DFT results

Task: estimate the r2SCAN+rVV10 result for a shorted capacitor of tetragonal (P42/nmc) Hf0.5Zr0.5O2 (100) between RuAl(110) electrodes (8 cation planes thick, ordered alloy, clamped to the polar phase's lattice, pseudocubic indices, fourfold axis in the plane along the polar phase's long axis, CsCl-type RuAl strained to fit the film, abrupt single-domain model, planes counted from an interface, mean of both sides) (remark: not checked against measurements).
Answer: plane-resolved DOS at E = EF in cation plane no. 1 0.0855 per eV per cation, plane-resolved DOS at E = EF in cation plane no. 2 0.00515 per eV per cation, plane-resolved DOS at E = EF in cation plane no. 3 0.000355 per eV per cation and plane-resolved DOS at E = EF in cation plane no. 4 3.5e-05 per eV per cation

Task: estimate the r2SCAN+rVV10 result for a ferroelectric Pca2_1 Hf0.5Zr0.5O2(111) film sandwiched between Ru(0001) electrodes under short-circuit conditions (6 cation planes thick, ordered alloy, hcp Ru strained to fit the film, abrupt single-domain model, polarization counted from cubic fluorite, with Ta in place of the metal of the electrode's first plane at its top interface, polarized away from the top interface, planes counted from the interface that the polarization points away from) (remark: not checked against measurements; an electrode reconstructed).
Answer: plane-resolved DOS at E = EF in cation plane no. 1 0.097 per eV per cation, plane-resolved DOS at E = EF in cation plane no. 2 0.0049 per eV per cation, plane-resolved DOS at E = EF in cation plane no. 3 0.00026 per eV per cation, plane-resolved DOS at E = EF in cation plane no. 4 0.00041 per eV per cation, plane-resolved DOS at E = EF in cation plane no. 5 0.0069 per eV per cation and plane-resolved DOS at E = EF in cation plane no. 6 0.14 per eV per cation

Task: estimate the r2SCAN+rVV10 result for a shorted MIM capacitor with a monoclinic (P21/c) Hf0.5Zr0.5O2(001) dielectric and Rh(110) electrodes (8 cation planes thick, ordered alloy, clamped to the polar phase's lattice, twofold axis a along the polar phase's long axis, fcc Rh strained to fit the film, abrupt single-domain model, planes counted from an interface, mean of both sides) (remark: not checked against measurements).
Answer: plane-resolved DOS at E = EF in cation plane no. 1 0.078 per eV per cation, plane-resolved DOS at E = EF in cation plane no. 2 0.00355 per eV per cation, plane-resolved DOS at E = EF in cation plane no. 3 0.000235 per eV per cation and plane-resolved DOS at E = EF in cation plane no. 4 1.05e-05 per eV per cation